| crystal | space group | case | method | density of states within about 0.4 eV of the Fermi energy [states/eV per atom] |
|---|---|---|---|---|
| Ta2CoAl3 | R-3m, No. 166 | Hf at the Ta position (Hf_Ta), 1/8 substitution | HSE06 hybrid DFT | 0.496 |